First-principles data

crystal	symmetry	functional	remark	electron effective mass [m_e]
InYSe2	Amm2	r2SCAN+SOC	doubtful: the gap is so narrow that the bands may be inverted	0.14
Zn2CaSrTe2O10	C2	AM05+U	-	0.37
Al6GaSb7	I-4m2	r²SCAN	-	0.21
Ba2P2O7	C2/m	LDA	-	0.52
YSbO2F2	P-4m2	mBJ	-	0.57
Cu2ZnSiSe2Te2	Fmm2	r²SCAN	-	0.23
MgZn3Se4	P-43m	LDA	-	0.10
Al2Au2S3Se	C2	r²SCAN	-	0.34